Relaxed structures from a DFT study of a single Si adatom on α-quartz SiO2(0001) with 9.7 geminal silanols per nm²

They can include metastable forms and reference structures, such as a clean host or a free molecule. Learned potentials proposed many of the starting structures, and made any amorphous part.

A clean slab (H28O84Si35), relaxed in r2SCAN+rVV10 with the first 56 atoms held:
147
Lattice="12.8783 0 0 -6.4392 11.153 0 0 0 24.8" pbc="T T F"
O 4.898 0.035 2
H 0.004 0.703 2.009
O 0.299 1.628 2
H 8.283 2.296 2.009
O 8.578 3.221 2
H 3.683 3.89 2.009
O 3.978 4.815 2
H -0.916 5.483 2.009
O -0.621 6.408 2
H 7.363 7.076 2.009
O 7.658 8.001 2
H 2.764 8.669 2.009
O 3.058 9.595 2
H -1.836 10.263 2.009
H 6.634 0.006 2.192
H 2.035 1.599 2.192
H 10.314 3.192 2.192
H 5.714 4.786 2.192
H 1.115 6.379 2.192
H -3.485 7.972 2.192
H 4.794 9.565 2.192
O 7.541 0.274 2.441
O 2.942 1.867 2.441
O -1.658 3.46 2.441
O 6.621 5.053 2.441
O 2.022 6.647 2.441
O -2.578 8.24 2.441
O 5.701 9.833 2.441
Si 4.106 0.968 3.098
Si -0.493 2.562 3.098
Si 7.786 4.155 3.098
Si 3.187 5.748 3.098
Si -1.413 7.341 3.098
Si 6.866 8.935 3.098
Si 2.267 10.528 3.098
O 9.677 0.513 3.697
O 5.077 2.107 3.697
O 0.478 3.7 3.697
O 8.757 5.293 3.697
O 4.157 6.887 3.697
O -0.442 8.48 3.697
O -5.041 10.073 3.697
O -0.869 1.538 4.291
O 7.41 3.131 4.291
O 2.81 4.724 4.291
O -1.789 6.317 4.291
O 6.49 7.911 4.291
O 1.891 9.504 4.291
O -2.709 11.097 4.291
Si 10.744 0.739 4.89
Si 6.144 2.333 4.89
Si 1.545 3.926 4.89
Si -3.054 5.519 4.89
Si 5.225 7.113 4.89
Si 0.625 8.706 4.89
Si -3.974 10.299 4.89
O 6.616 0.912 5.484
O 2.016 2.505 5.484
O 10.295 4.099 5.484
O 5.696 5.692 5.484
O 1.096 7.285 5.484
O -3.503 8.879 5.484
O 4.776 10.472 5.484
O 10.067 1.574 6.096
O 5.468 3.167 6.096
O 0.868 4.761 6.096
O 9.147 6.354 6.096
O 4.548 7.947 6.096
O -0.051 9.541 6.096
O -4.651 11.134 6.096
Si 1.751 1.475 6.7
Si 10.03 3.068 6.7
Si 5.431 4.662 6.7
Si 0.831 6.255 6.7
Si -3.768 7.848 6.7
Si 4.511 9.442 6.7
Si -0.088 11.035 6.7
O 4.901 0.089 7.382
O 0.302 1.682 7.382
O 8.581 3.275 7.382
O 3.982 4.869 7.382
O -0.618 6.462 7.382
O 7.661 8.055 7.382
O 3.062 9.648 7.382
O 7.498 0.121 7.814
O 2.898 1.714 7.814
O -1.701 3.308 7.814
O 6.578 4.901 7.814
O 1.978 6.494 7.814
O -2.621 8.088 7.814
O 5.658 9.681 7.814
Si 4.194 1.035 8.486
Si -0.406 2.628 8.486
Si 7.873 4.221 8.486
Si 3.274 5.815 8.486
Si -1.326 7.408 8.486
Si 6.953 9.001 8.486
Si 2.354 10.595 8.486
O 9.863 0.537 8.989
O 5.263 2.13 8.989
O 0.664 3.724 8.989
O 8.943 5.317 8.989
O 4.343 6.91 8.989
O -0.256 8.503 8.989
O -4.855 10.097 8.989
O 3.74 0.212 9.801
O -0.859 1.805 9.801
O 7.42 3.398 9.801
O 2.82 4.992 9.801
O -1.779 6.585 9.801
O 6.5 8.178 9.801
O 1.9 9.771 9.801
Si 10.77 0.897 10.285
Si 6.171 2.49 10.285
Si 1.571 4.084 10.285
Si -3.028 5.677 10.285
Si 5.251 7.27 10.285
Si 0.651 8.864 10.285
Si -3.948 10.457 10.285
O 6.912 1.241 10.998
O 2.312 2.835 10.998
O -2.287 4.428 10.998
O 5.992 6.021 10.998
O 1.393 7.615 10.998
O -3.207 9.208 10.998
O 5.072 10.801 10.998
H 6.503 0.373 11.186
H 1.904 1.966 11.186
H 10.182 3.56 11.186
H 5.583 5.153 11.186
H 0.984 6.746 11.186
H -3.616 8.339 11.186
H 4.663 9.933 11.186
H 0.611 0.004 11.285
O 1.565 0.202 11.29
H 8.89 1.597 11.285
O 9.844 1.795 11.29
H 4.291 3.19 11.285
O 5.244 3.388 11.29
H -0.308 4.784 11.285
O 0.645 4.981 11.29
H 7.97 6.377 11.285
O 8.924 6.575 11.29
H 3.371 7.97 11.285
O 4.325 8.168 11.29
H -1.228 9.563 11.285
O -0.275 9.761 11.29

A clean slab (H28O84Si35), relaxed in rev-vdW-DF2 with the first 56 atoms held:
147
Lattice="12.8783 0 0 -6.4392 11.153 0 0 0 24.8" pbc="T T F"
O 4.898 0.035 2
H 0.004 0.703 2.009
O 0.299 1.628 2
H 8.283 2.296 2.009
O 8.578 3.221 2
H 3.683 3.89 2.009
O 3.978 4.815 2
H -0.916 5.483 2.009
O -0.621 6.408 2
H 7.363 7.076 2.009
O 7.658 8.001 2
H 2.764 8.669 2.009
O 3.058 9.595 2
H -1.836 10.263 2.009
H 6.634 0.006 2.192
H 2.035 1.599 2.192
H 10.314 3.192 2.192
H 5.714 4.786 2.192
H 1.115 6.379 2.192
H -3.485 7.972 2.192
H 4.794 9.565 2.192
O 7.541 0.274 2.441
O 2.942 1.867 2.441
O -1.658 3.46 2.441
O 6.621 5.053 2.441
O 2.022 6.647 2.441
O -2.578 8.24 2.441
O 5.701 9.833 2.441
Si 4.106 0.968 3.098
Si -0.493 2.562 3.098
Si 7.786 4.155 3.098
Si 3.187 5.748 3.098
Si -1.413 7.341 3.098
Si 6.866 8.935 3.098
Si 2.267 10.528 3.098
O 9.677 0.513 3.697
O 5.077 2.107 3.697
O 0.478 3.7 3.697
O 8.757 5.293 3.697
O 4.157 6.887 3.697
O -0.442 8.48 3.697
O -5.041 10.073 3.697
O -0.869 1.538 4.291
O 7.41 3.131 4.291
O 2.81 4.724 4.291
O -1.789 6.317 4.291
O 6.49 7.911 4.291
O 1.891 9.504 4.291
O -2.709 11.097 4.291
Si 10.744 0.739 4.89
Si 6.144 2.333 4.89
Si 1.545 3.926 4.89
Si -3.054 5.519 4.89
Si 5.225 7.113 4.89
Si 0.625 8.706 4.89
Si -3.974 10.299 4.89
O 6.624 0.904 5.489
O 2.024 2.497 5.489
O 10.303 4.09 5.489
O 5.704 5.684 5.489
O 1.105 7.277 5.489
O -3.495 8.87 5.489
O 4.784 10.464 5.489
O 10.061 1.564 6.115
O 5.462 3.157 6.115
O 0.862 4.75 6.115
O 9.141 6.344 6.115
O 4.542 7.937 6.115
O -0.058 9.53 6.115
O -4.657 11.123 6.115
Si 1.746 1.474 6.722
Si 10.025 3.068 6.722
Si 5.425 4.661 6.722
Si 0.826 6.254 6.722
Si -3.773 7.847 6.722
Si 4.505 9.441 6.722
Si -0.094 11.034 6.722
O 4.883 0.084 7.403
O 0.283 1.677 7.403
O 8.562 3.27 7.403
O 3.963 4.864 7.403
O -0.637 6.457 7.403
O 7.642 8.05 7.403
O 3.043 9.643 7.403
O 7.485 0.133 7.856
O 2.885 1.727 7.856
O -1.714 3.32 7.856
O 6.565 4.913 7.856
O 1.965 6.506 7.856
O -2.634 8.1 7.856
O 5.645 9.693 7.856
Si 4.187 1.035 8.527
Si -0.412 2.628 8.527
Si 7.867 4.221 8.527
Si 3.268 5.814 8.527
Si -1.332 7.408 8.527
Si 6.947 9.001 8.527
Si 2.348 10.594 8.527
O 9.868 0.539 9.032
O 5.268 2.133 9.032
O 0.669 3.726 9.032
O 8.948 5.319 9.032
O 4.349 6.912 9.032
O -0.251 8.506 9.032
O -4.85 10.099 9.032
O 3.742 0.216 9.861
O -0.857 1.809 9.861
O 7.422 3.402 9.861
O 2.822 4.996 9.861
O -1.777 6.589 9.861
O 6.502 8.182 9.861
O 1.903 9.776 9.861
Si 10.764 0.897 10.35
Si 6.164 2.49 10.35
Si 1.565 4.083 10.35
Si -3.034 5.677 10.35
Si 5.244 7.27 10.35
Si 0.645 8.863 10.35
Si -3.954 10.457 10.35
O 6.913 1.244 11.084
O 2.314 2.837 11.084
O -2.286 4.431 11.084
O 5.993 6.024 11.084
O 1.394 7.617 11.084
O -3.205 9.21 11.084
O 5.073 10.804 11.084
H 6.499 0.362 11.266
H 1.9 1.955 11.266
H 10.179 3.548 11.266
H 5.58 5.142 11.266
H 0.98 6.735 11.266
H -3.619 8.328 11.266
H 4.66 9.921 11.266
H 0.584 0.005 11.355
O 1.548 0.212 11.357
H 8.863 1.599 11.355
O 9.827 1.805 11.357
H 4.264 3.192 11.355
O 5.228 3.398 11.357
H -0.336 4.785 11.355
O 0.629 4.992 11.357
H 7.943 6.379 11.355
O 8.908 6.585 11.357
H 3.344 7.972 11.355
O 4.308 8.178 11.357
H -1.256 9.565 11.355
O -0.291 9.771 11.357

A clean slab (H28O84Si35), relaxed in PBEsol with the first 56 atoms held:
147
Lattice="12.8783 0 0 -6.4392 11.153 0 0 0 24.8" pbc="T T F"
O 4.898 0.035 2
H 0.004 0.703 2.009
O 0.299 1.628 2
H 8.283 2.296 2.009
O 8.578 3.221 2
H 3.683 3.89 2.009
O 3.978 4.815 2
H -0.916 5.483 2.009
O -0.621 6.408 2
H 7.363 7.076 2.009
O 7.658 8.001 2
H 2.764 8.669 2.009
O 3.058 9.595 2
H -1.836 10.263 2.009
H 6.634 0.006 2.192
H 2.035 1.599 2.192
H 10.314 3.192 2.192
H 5.714 4.786 2.192
H 1.115 6.379 2.192
H -3.485 7.972 2.192
H 4.794 9.565 2.192
O 7.541 0.274 2.441
O 2.942 1.867 2.441
O -1.658 3.46 2.441
O 6.621 5.053 2.441
O 2.022 6.647 2.441
O -2.578 8.24 2.441
O 5.701 9.833 2.441
Si 4.106 0.968 3.098
Si -0.493 2.562 3.098
Si 7.786 4.155 3.098
Si 3.187 5.748 3.098
Si -1.413 7.341 3.098
Si 6.866 8.935 3.098
Si 2.267 10.528 3.098
O 9.677 0.513 3.697
O 5.077 2.107 3.697
O 0.478 3.7 3.697
O 8.757 5.293 3.697
O 4.157 6.887 3.697
O -0.442 8.48 3.697
O -5.041 10.073 3.697
O -0.869 1.538 4.291
O 7.41 3.131 4.291
O 2.81 4.724 4.291
O -1.789 6.317 4.291
O 6.49 7.911 4.291
O 1.891 9.504 4.291
O -2.709 11.097 4.291
Si 10.744 0.739 4.89
Si 6.144 2.333 4.89
Si 1.545 3.926 4.89
Si -3.054 5.519 4.89
Si 5.225 7.113 4.89
Si 0.625 8.706 4.89
Si -3.974 10.299 4.89
O 6.621 0.911 5.495
O 2.021 2.504 5.495
O 10.3 4.097 5.495
O 5.701 5.691 5.495
O 1.102 7.284 5.495
O -3.498 8.877 5.495
O 4.781 10.47 5.495
O 10.07 1.572 6.109
O 5.47 3.165 6.109
O 0.871 4.758 6.109
O 9.15 6.352 6.109
O 4.55 7.945 6.109
O -0.049 9.538 6.109
O -4.648 11.132 6.109
Si 1.768 1.476 6.724
Si 10.047 3.069 6.724
Si 5.447 4.662 6.724
Si 0.848 6.256 6.724
Si -3.752 7.849 6.724
Si 4.527 9.442 6.724
Si -0.072 11.036 6.724
O 4.921 0.078 7.431
O 0.322 1.671 7.431
O 8.601 3.264 7.431
O 4.001 4.857 7.431
O -0.598 6.451 7.431
O 7.681 8.044 7.431
O 3.081 9.637 7.431
O 7.524 0.128 7.835
O 2.925 1.721 7.835
O -1.675 3.315 7.835
O 6.604 4.908 7.835
O 2.005 6.501 7.835
O -2.595 8.094 7.835
O 5.684 9.688 7.835
Si 4.21 1.034 8.533
Si -0.39 2.627 8.533
Si 7.889 4.22 8.533
Si 3.29 5.814 8.533
Si -1.31 7.407 8.533
Si 6.969 9 8.533
Si 2.37 10.594 8.533
O 9.879 0.54 9.047
O 5.279 2.133 9.047
O 0.68 3.727 9.047
O 8.959 5.32 9.047
O 4.36 6.913 9.047
O -0.24 8.506 9.047
O -4.839 10.1 9.047
O 3.743 0.232 9.864
O -0.856 1.825 9.864
O 7.423 3.418 9.864
O 2.823 5.012 9.864
O -1.776 6.605 9.864
O 6.503 8.198 9.864
O 1.904 9.792 9.864
Si 10.762 0.926 10.36
Si 6.163 2.519 10.36
Si 1.563 4.113 10.36
Si -3.036 5.706 10.36
Si 5.243 7.299 10.36
Si 0.643 8.893 10.36
Si -3.956 10.486 10.36
O 6.896 1.292 11.13
O 2.296 2.885 11.13
O -2.303 4.478 11.13
O 5.976 6.072 11.13
O 1.376 7.665 11.13
O -3.223 9.258 11.13
O 5.056 10.851 11.13
H 0.58 0.077 11.33
O 1.547 0.284 11.324
H 6.507 0.381 11.257
H 8.859 1.67 11.33
O 9.826 1.878 11.324
H 1.907 1.974 11.257
H 4.26 3.264 11.33
O 5.226 3.471 11.324
H 10.186 3.567 11.257
H -0.34 4.857 11.33
O 0.627 5.064 11.324
H 5.587 5.161 11.257
H 7.939 6.45 11.33
O 8.906 6.657 11.324
H 0.987 6.754 11.257
H 3.34 8.043 11.33
H -3.612 8.347 11.257
O 4.307 8.251 11.324
H -1.26 9.637 11.33
O -0.293 9.844 11.324
H 4.667 9.941 11.257
